Q: What does r2SCAN+rVV10 give for a free-standing (111) slab of polar orthorhombic (Pca21) HfO2 with 2 cation layers (polar axis c, with 4 H2O taken up on each face per 45 Å² cell) (remark: not checked against measurements; includes the effect of the field from its faces' net charge)?
A: The half the slab's total excess 2D stress along the 7.11 Å lattice vector (tensile positive) is -0.57 N/m, the excess stress per surface transverse to the 7.11 Å cell edge (positive values tensile) is 0.11 N/m and the absolute off-diagonal in-plane component of the excess stress tensor per face, with one axis along the 7.11 Å cell edge is 0.34 N/m.